Q: What does HSE12s give for Zr3ScCo8Al4 in Pm-3m (remark: doubtful: the reference from which the result counts may be unsound)?
A: The mixing energy relative to ZrCo2Al and ScCo2Al in the Pm-3m structure is -145.9 meV atom⁻¹.

Task: estimate the r2SCAN meta-GGA result for a (001)-oriented surface of CrCuAl in P4/nmm (8.4 Å slab).
Answer: density of states within about 0.2 eV of the Fermi energy 0.549 states/eV per atom

Q: What does PET-MAD-S 1.6 (machine-learned potential) give for a neutral Ca-on-Pt antisite (4-fold site) in Ca2Pt3CuAl4 in P-4m2 (30-atom cell, from the pure elements)?
A: The energy of formation is 4.0 eV.

Q: What does HSEsol give for neutral Se on the Pb site (site 1 of 4) in ordered PbS0.5Se0.125Te0.375 in P-1 (32 atoms per supercell)?
A: The calculated widest gap in the density of states around E_F is 0.756 eV and the calculated gap between the highest occupied and lowest unoccupied levels is 0.756 eV.

Q: What does DFT (PBEsol) give for Au5In in P2/m?
A: The density of states within about 0.4 eV of the Fermi energy is 0.310 states/eV per atom.

Task: estimate the HSE06 hybrid DFT result for a (100)-oriented surface of LiRuO3 in Pnma (10.3 Å slab).
Answer: electron work function 5.3 eV

Task: estimate the HSE06 hybrid DFT result for HfNbCrN3 in C2/m (remark: not the ground state).
Answer: magnetic moment per atom 0.5 μB per atom

Q: What does HSE06 hybrid DFT give for the (100) surface of Rb2AgBiCl6 in I4/m (3.7 Å film)?
A: The EA is 5.1 eV.

Q: What does r2SCAN meta-GGA give for Ti-site vanadium (site 2 of 2) in AgCrTiS4 in P2 (1-in-4 replacement)?
A: The net spin magnetic moment per cell is 13 μ_B and the largest atomic spin magnetic moment is 2.827 μ_B.

Task: estimate the r2SCAN meta-GGA result for a neutral vacant Ni site in MnFe2Ni in I4/mmm (36-site supercell, all Δμ = 0 relative to the elemental phases) (remark: doubtful: it relaxed to a cell whose proportions differ from the given one's by over 8%).
Answer: energy of formation 1.7 eV

Q: What does optB86b-vdW give for TaCo2 in Fd-3m?
A: The density of states within about 0.4 eV of the Fermi energy is 1.408 states/eV per atom, the spin polarisation in the vicinity of the Fermi level is -7.89 % and the largest atomic spin magnetic moment is 0.241 μ_B.

Q: What does MACE-MPA-0 (machine-learned potential) give for Hf2PdAu3 in P4mm (remark: without LO-TO splitting)?
A: The highest Γ-point phonon frequency is 170 cm⁻¹.

Q: What does r2SCAN meta-GGA give for a (010)-oriented surface of Cu2CdGeS3Te in Cm (15.8 Å slab)?
A: The ionization potential (IP) is 5.5 eV.

Task: estimate the r2SCAN meta-GGA result for a neutral native vanadium interstitial in SrVZnF6 in P312 (27 atoms per supercell).
Answer: max. displacement of host atoms 2.137 Å

Task: estimate the r2SCAN+D3(BJ) result for a neutral vacant Mo site (site 2 of 3) in Mo3VS6Se2 in P3m1 (36-site supercell, all Δμ = 0 relative to the elemental phases) (remark: doubtful: it includes the strain energy of another functional's geometry).
Answer: energy of formation 6.1 eV

Q: What does DFT (PBEsol) give for neutral Co on the Ge site in TiMnCoGe in F-43m (32-site supercell, all Δμ = 0 relative to the elemental phases) (remark: doubtful)?
A: The energy of formation is 1.8 eV.

Task: estimate the DFT (PBEsol) result for a neutral vacant Se site in Cd4MnSe4Te in I-4 (30 atoms per supercell).
Answer: net spin magnetic moment per cell 15 μ_B and largest atomic spin magnetic moment 4.256 μ_B

Q: What does vdW-DF-cx give for a (100)-oriented surface of Ca2MgNi2 in Immm (10.3 Å slab) (remark: doubtful)?
A: The density of states within about 0.2 eV of the Fermi energy is 0.518 states/eV per atom.

Q: What does rev-vdW-DF2 give for a (010)-oriented surface of HfIrAl2 in Cmcm (19.1 Å slab)?
A: The density of states within about 0.2 eV of the Fermi energy is 0.346 states/eV per atom.

Task: estimate the OFR2 result for IrGaO4 in I41md.
Answer: formation energy -1.3 eV per atom

Q: What does MACE-MPA-0 (machine-learned potential) give for a (101)-oriented surface of Ca3W2N6 in I4/mmm (7.6 Å slab)?
A: The surface energy is 1.0 J m⁻².

Q: What does HSEsol give for the neutral B interstitial in HfZr3NbN5 in R3m (30 atoms per supercell)?
A: The density of states within about 0.4 eV of the Fermi energy is 0.250 states/eV per atom.

Task: estimate the r2SCAN+rVV10 result for the (11-20) surface of LiReO3 in R3c (7.6 Å film).
Answer: density of states within about 0.2 eV of the Fermi energy 0.338 states/eV per atom

Q: What does HSE06 hybrid DFT give for a (100)-oriented surface of Hf2IrSi2 in P4/mbm (9.3 Å slab)?
A: The calculated bandgap energy is 0.0 eV.

Task: estimate the r2SCAN+D3(BJ) result for Sc6PAs5 in C2/m.
Answer: volume per atom 20 A^3/atom

Q: What does HSE12s give for a (11-20)-oriented surface of SrAuAs in P-6m2 (4.4 Å slab) (remark: doubtful: this k-mesh is coarse for a metal)?
A: The EA is 2.8 eV.

Q: What does rMS-RPBEl give for neutral In on the Sc site in Sc2In3GaN6 in C2/m (36-site supercell, all Δμ = 0 relative to the elemental phases) (remark: doubtful: it includes the strain energy of another functional's geometry)?
A: The energy of formation is 4.4 eV.

Task: estimate the r2SCAN+SOC result for a (100)-oriented surface of LaAu6 in C2/c (7.7 Å slab) (remark: doubtful: it includes the strain energy of another functional's geometry).
Answer: surface energy 1.0 J m⁻²

Task: estimate the r2SCAN meta-GGA result for Nb3Pd in Cmmm.
Answer: calculated bandgap energy 0.0 eV

Q: What does r2SCAN meta-GGA give for Ni6CoPt in P-6m2?
A: The ν_H is 0.386, the longitudinal sound velocity v_l (polycrystalline) is 5.118 km s⁻¹, the polycrystalline shear wave velocity is 2.209 km s⁻¹ and the θ_D from the mean sound velocity is 331.4 K.

Q: What does r2SCAN meta-GGA give for a (001)-oriented surface of TiTaB3 in Cmcm (7.7 Å slab)?
A: The calculated bandgap energy is 0.0 eV.

Q: What does BEEF-vdW give for O-site P (next to 1 Ti) in potassium dititanate in C2/m (1-in-20 replacement) (remark: doubtful: it includes the strain energy of another functional's geometry)?
A: The substitution energy E_sub is 5.7 eV.